Calculated properties

compound	method	remark	thermochemical threshold energy at 0 K [eV]
gas-phase dissociative ionization e⁻ + GaCpCl2 → GaCl2 + Cp⁺ + 2 e⁻	CCSD(T)//ωB97X-D3(BJ)	not checked against measurements	11.12